Calculated properties

At the r2SCAN on r2SCAN+rVV10 geometries level, a surface Mo atom (bonded to 10 Mo, and to 2 C of the adsorbate; level with the adsorbate-free surface's top heavy atom; one of 2 alike) beside intact adsorbed MgCp2 on clean Mo(110) (surface coverage 0.89 nm⁻²) (remark: partly dissociated, with a bond stretched by over 18%) shows an atoms-in-molecules (AIM) charge on Mo in the ground state of 0.26 e and a final-state partial charge on Mo from Bader analysis, including the charge of the core hole of -0.21 e.